N4H15CuAl4F16 (P1, no. 1) by r²SCAN -> density 2.67 g/cm³, energy above competing phases 36 meV/atom, cohesive energy 4.25 eV/atom
InIr2LaN (Cmcm, no. 63), (112) slab by r²SCAN -> surface energy 1.1 J/m2
Os4ZnAl6Si (P1) by r²SCAN -> energy of formation -0.5 eV/atom
CdBaTl2Br2F4 (P4/nmm, no. 129) by r²SCAN+rVV10 -> energy of formation -2.3 eV/atom
BeMg16Ca7F48 (Pm, no. 6), (10-1) slab by r²SCAN -> surface energy 0.7 J/m2
Li5Be2Mo8Si12B2N32 (C2/m) by r²SCAN+rVV10 -> theoretical band gap 0.0 eV
WHfSi (Pnma, no. 62) by r²SCAN -> volume 16 Å³/atom
MnFe5Al6 (Cmmm), (132) surface by r²SCAN -> work function 4.7 eV